Computed values

thermal ALD of MoSi2 on Mo/Si-terminated tetragonal MoSi2(110) from Mo((CH3)3CN)2(N(CH3)2)2, then SiH3CH3, doses: 10 Pa for 2 s then 100 Pa for 10 s, with 5 s purges
functional: a mean-field microkinetic model on r2SCAN+rVV10//rev-vdW-DF2 (worse than guessing on published processes)
remark: this model missed its lab check; growth from the precursor alone may be false; the model has no sink for the precursor's carbon, so any that stays limits growth; no growth of MoSi2, with solid C favoured; that may be false, as this functional puts deposition too far uphill
net growth per cycle of molybdenum at a deposition temperature of 200 °C: 0.00 atoms/nm²
net growth per cycle of silicon at a deposition temperature of 200 °C: 0.00 atoms/nm²
net growth per cycle of molybdenum at a deposition temperature of 300 °C: 0.00 atoms/nm²
net growth per cycle of silicon at a deposition temperature of 300 °C: 0.00 atoms/nm²